r2SCAN+rVV10 run on tetragonal Ba8Ag2SnTe5 [I4/mmm] finished: shear elastic modulus = 14 GPa, modulus of elasticity = 37 GPa
r2SCAN run on tetragonal LaNbO4 [I41/amd] finished: shear elastic modulus = 35 GPa, modulus of elasticity = 96 GPa
r2SCAN run on rhombohedral Bi5Ir3Mo12O48 [R3] finished: shear elastic modulus = 13 GPa, modulus of elasticity = 34 GPa
r2SCAN+rVV10 run on monoclinic ordered MgGe0.5Si0.5N2 [Pc] finished: shear elastic modulus = 101 GPa, modulus of elasticity = 255 GPa